DFT results

| Formula | Symmetry | Functional | Optical absorption per unit volume of a small spherical particle in water between 400 and 700 nm [μm²/μm³] | Optical absorption per unit volume of a small spherical particle in water between 700 and 1350 nm [μm²/μm³] |
|---|---|---|---|---|
| ZrGaSn | Cmcm | r²SCAN | 11 | 4.9 |
| Ba2RhGa3 | P63/mmc | r²SCAN | 19 | 7.9 |
| ScZr2Ru3 | P-3m1 | r²SCAN | 11 | 5.0 |
| BaMgIrIn2 | P4/mmm | r²SCAN | 12 | 4.3 |
| RhPdZnGa | F-43m | r²SCAN | 22 | 8.0 |
| Zr2CSb | R-3m | r²SCAN | 17 | 6.0 |
| LaScAl | P4/nmm | r²SCAN | 18 | 5.0 |
| Sr2LaIn3 | Cmmm | r²SCAN | 22 | 6.0 |
| V6WMo2 | Fmmm | r²SCAN | 11 | 4.5 |
| Ta5Nb4Pt | P4/mmm | r²SCAN | 16 | 3.5 |
| IrIn2Sn | Cmcm | r²SCAN | 12 | 4.1 |
| Sr3In4Bi4 | Immm | r2SCAN+rVV10 | 13 | 5.5 |
| Zr6Rh16Si7 | Fm-3m | r²SCAN | 12 | 4.0 |
| BaSrIr2 | Amm2 | r²SCAN | 12 | 7.1 |
| Ni4AuIn | F-43m | r²SCAN | 23 | 4.4 |
| Ti2AsN | R3m | r²SCAN | 14 | 4.8 |